When a C atom (bonded to 2 O and C, and to N of the surface) of intact adsorbed acetic acid on bare cubic TaN(100), distorted (coverage 0.65 per nm²) is calculated with PBEsol ΔSCF on r2SCAN+rVV10 geometries (remark: its lab check passed, but had no case like this; the thin slab distorts; the surface is metastable, as it has a lower form; the slab is probably too thin, so it may be 0.4 eV off; at best metastable, as a reacted form is lower), the core-level C 1s binding energy (from the Fermi level, calibrated to one measured line) is 288.80 eV.
When hexafluorobutadiene adsorbed on bare Ge(100), with buckled dimers (p(2×2)) (coverage 0.78 per nm², intact) is calculated with r2SCAN+rVV10 (remark: this method missed its lab check), the adsorption energy (negative if bound) is -2.24 eV.